crystal, symmetry, case, functional, remark, highest phonon wavenumber at q = 0 (without LO–TO splitting) [cm-1]
tetragonal TiTaRuCu, P4mm, -, PBEsol, without LO-TO splitting, 275
trigonal ZrSSe, P-3m1, on the lattice of SnSSe, PBE+D3(BJ), without LO-TO splitting, 312